r²SCAN predicts that Sm2PtO4 (Cmce) (remark: 4f moments left out) has a magnetic moment per atom of 0.00 μB per atom.